TiSn₉O₂₀ (C2/m), niobium substitutional on titanium by r2SCAN with HSE06 band edges (remark: further charges may be stable) -> unpaired electron count at charge +1 0.00, unpaired electron count at charge 0 1